DFT results

Crystal	Case	Theory	Remark	Initial-state part of the Cu 2p3/2 shift (relative to the substrate's own line) [eV]
pristine Cu(111)	surface Cu atom (bonded to 9 Cu, and to Mo of the adsorbate; 0.2 Å below the adsorbate-free surface's top heavy atom) beside intact adsorbed MoCl5, areal coverage of 1.14 per square nanometer	r2SCAN ΔSCF on r2SCAN+rVV10 geometries	its lab check passed, but had no case like this	-0.06